DFT results

Crystal	Space group	Case	measured	Theory	Ionization potential [eV]
Ba3GeO5	I4/mcm	(100) surface, ending in Ba over 2 O, from the bulk band edges	-	r²SCAN	3.43
clathrate-I Si	-	(211) surface plane, outermost layer half a plane of Si, subsurface Si, Si, 3 Si and 2 Si, from the bulk band edges	Si (phase not stated): ionisation energy 5.1 eV (photoemission threshold)	HSE06	5.76
cubic BaF2	Fm-3m	(111) surface, ending in F over Ba, from the bulk band edges	-	HSE06	8.93
Rb4P2S6·6H2O	P21/c	(010) surface, ending in RbO over SH2, from the bulk band edges	-	HSE06	5.54
anti-Ruddlesden–Popper Ca4As2O	I4/mmm	(101) surface, ending in CaO over Ca, from the bulk band edges	-	HSE06	2.73
orthorhombic Mn₃SiO₄F₂	Pnma, orthorhombic	(210) surface plane, outermost layer Mn, subsurface F (out of OF), O (out of OF) and MnSiO₂, from the bulk band edges	-	HSE06	5.73
Hf2Ru3Sb2	R3m	(10-11) surface, ending in Sb over Ru, Hf, Ru, Sb and Ru, from the bulk band edges	-	HSE06	4.31
orthorhombic bismuth iron oxide (Bi₃FeO₆)	Cmc2₁, orthorhombic	(110) surface plane, outermost layer O, subsurface Bi, O and Fe, from the bulk band edges	-	HSE06	5.94